DFT results

| compound | space group | case | method | remark | result |
|---|---|---|---|---|---|
| hexagonal gallium(III) nitride | - | B–vacancy complex (BGa–VGa), total magnetic moment 1 μB for q = +2 and 0 μB for q = +1, metastable configuration at q = +1 | DD-r2SCAN | the same atoms are lower as another defect; the spin is unsure; may be a broken-symmetry spin state | mass-weighted displacement ΔQ between the charge states (+2/+1) 1.98 amu^½ Å; largest displacement of an atom between the charge states (+2/+1) 0.20 Å |
| monoclinic hafnium dioxide | P21/c | Ru atom occupying a Hf lattice site (RuHf), net spin moment: 1 μB for charge -1, 0 μB for charge -2 | HSE06 | - | mass-weighted displacement ΔQ between the charge states (-1/-2) 2.06 amu^½ Å; largest displacement of an atom between the charge states (-1/-2) 0.15 Å |
| zincblende indium(III) phosphide | - | Ir atom occupying an In lattice site (IrIn), net spin moment: 0 μB for charge +2, 1 μB for charge +1 | HSE06 | - | mass-weighted displacement ΔQ between the charge states (+2/+1) 2.46 amu^½ Å; largest displacement of an atom between the charge states (+2/+1) 0.12 Å |
| alpha-quartz silicon dioxide | - | interstitial Cu atom (Cu(i)), total magnetic moment 1 μB for q = +2 and 0 μB for q = +1, metastable configuration at q = +1 | HISS | - | mass-weighted displacement ΔQ between the charge states (+2/+1) 15.30 amu^½ Å; largest displacement of an atom between the charge states (+2/+1) 1.79 Å |